Simulation summary

[HSE06 on r2SCAN geometries] amorphous In-Ga-Zn oxide (In:Ga:Zn = 1:3:2), O atom (bonded to 2 In, 1 Ga and 1 Zn; 2.91 Å from the defect) at an O vacancy with one H 2.1 Å away (charge -1; as H on metal; the missing O was bonded to 1 In, 1 Ga and 1 Zn; the metals nearest to the vacant site are Zn at 1.5 Å, Ga at 1.6 Å, In at 2.4 Å, Ga at 3.1 Å and Zn at 3.3 Å) (remark: such values missed their lab check; a learned potential made the glass; the structure isn't a minimum in HSE06; metals trap two of the electrons, and in HSE06 such forms are almost never as stable as charge +1): ¹⁷O NMR quadrupolar coupling parameter C_Q = 2.58 MHz
[r2SCAN+rVV10] wurtzite Al0.67Sc0.33N(0001) capacitor with short-circuited Pt(111) electrodes, 8 cation planes thick, ordered alloy with zigzag chains of the rarer cation, fcc Pt strained to fit the film, abrupt single-domain model, with Ta in place of the metal of the electrode's first plane at its top interface, polarized away from the top interface, planes counted from the interface that the polarization points away from (remark: not checked against measurements; an electrode reconstructed): Bader charge averaged over the cations in cation plane 1 = 2.16 e, Bader charge averaged over the cations in cation plane 2 = 2.23 e, Bader charge averaged over the cations in cation plane 3 = 2.23 e, Bader charge averaged over the cations in cation plane 4 = 2.22 e, Bader charge averaged over the cations in cation plane 5 = 2.22 e, Bader charge averaged over the cations in cation plane 6 = 2.22 e
[DFT (r2SCAN)] α-quartz SiO2 in P3221, Al-F pair (Al_Si–F_i), overall spin moment 1 μB when the defect charge is -1, 0 μB when it is -2 (remark: it has rearranged away from the named sites; the pair isn't bound at some charges; such energies were too low in their lab check): vertical emission energy for radiative electron capture at charge state -1 = 1.90 eV, vertical photoionization energy for electron emission from charge state -2 = 5.06 eV, photon energy of vertical emission on hole capture at charge -2, if radiative = 1.55 eV, vertical photoionization energy for hole emission from charge state -1 = 4.71 eV
[r2SCAN+rVV10//rev-vdW-DF2] chd* → cyclo[CH2CHCHCHCHCH]* + H* over ruthenium (0001) precovered with 5.9 CH3 adsorbates per nm², 1.02 nm² cell, chd: 1,3-cyclohexadiene (remark: the same calculation in rev-vdW-DF2 missed its lab check on clean surfaces' barriers; any barrier to entering the layer is left out): saddle-point energy with respect to the gaseous reactant = -1.24 eV
[hybrid DFT (HSE06)] Si4O5N2 on (001)-oriented Si, Si atom (bonded to 1 H at 1.50 Å and 3 Si at 2.32 to 2.36 Å; 4.6 Å from the defect's centre; 0.9 Å into the Si from the interface) at interstitial H (charge +1; 1.3 Å into the Si from the interface) in a stack (remark: one small model of the interface): ground-state intrinsic atomic orbital charge q_IAO of Si = -0.01 e
[r2SCAN+rVV10] one silicon atom on free-standing monolayer hexagonal BN with a 21.8° tilt boundary made of pentagons and heptagons, with B–B bonds, after relaxation the defect differs on its two sides, one called upper (remark: bonds of the sheet break open; the atom probably desorbs more easily than it passes): zero-point correction to the barrier to pass through the sheet from where it lands (from above) = 0.02 eV
[DD-r2SCAN] wurtzite AlN in P63mc, C on N's site next to C on N's site, in its lowest form at each charge (remark: not checked against measurements): acceptor ionization energy (1-/0) = 2.22 eV, d(E_T − E_V)/dp, 0/-1 level = 15 meV/GPa, ∂(E_CBM − ε(0/-1))/∂P = 29 meV/GPa
[DFT (r2SCAN)] amorphous In-Ga-Zn-O (In:Ga:Zn = 2:1:3), In atom (bonded to 6 O; 3.96 Å from the defect) at an O vacancy (charge 0; the missing O was bonded to 2 In and 2 Zn; nearest metals In at 1.6 Å, Zn at 1.8 Å, In at 2.3 Å, Zn at 2.5 Å and Zn at 3.4 Å) (remark: such values missed their lab check, which had only other elements; a learned potential made the glass): C_Q(¹¹⁵In) = 143 MHz, EFG asymmetry parameter η = 0.31
[RPBE ΔSCF on r2SCAN+rVV10 geometries] pristine Co(0001), Ti atom (in C6H18N3Ti; bonded to 3 N, and to 2 Co of the surface) of the adsorbed product of the step Ti(NMe2)4 → Ti(NMe2)3* + NMe2*, 1.19 nm⁻² coverage (remark: its lab check passed, but had no case like this; its calibration, in a metal, may not carry over; the product may have lower forms; less sure for a transition metal in a compound): Ti 2p3/2 binding energy (referenced to the Fermi level, calibrated to one measured line) = 454.74 eV
[rev-vdW-DF2//r2SCAN+rVV10] initially clean SrO-ended tetragonal SrTiO3(001) slab in which 7.4 O nm⁻² have each been replaced by 2 F, removal of one surface atom as TiF4(g), cell area 1.21 nm² (remark: not checked against measurements; a rebuilt layer, which a real surface needn't reach; an upper bound): energy required for removal at the least strongly held site found, any ligands being taken from the surface = 4.92 eV
[PBEsol on HSE06 geometries] cubic BN in F-43m, Be-C pair (Be_B–C_N), charge -1, spin 1/2, about C3v symmetry, nucleus: B with 4 N at 1.56 to 1.57 Å, 2.85 Å from the atom with the most spin, mean of 3 alike: ¹¹B isotropic HFCC = -1.62 MHz, ¹¹B anisotropic hyperfine constant b (A∥ = a + 2b) = 0.74 MHz, ¹¹B nuclear quadrupole coupling eQV_zz/h = -0.10 MHz, net unpaired spin inside the atomic Voronoi polyhedron = -0.001 electrons
[DFT (r2SCAN)] Bi segregated at the Σ9 (114)[1-10] symmetric tilt grain boundary in bcc Mo, one impurity atom per 0.84 nm² (remark: this method missed its lab check): solute binding energy at the most stable site relative to a substitutional site in bulk Mo, negative if bound = -1.97 eV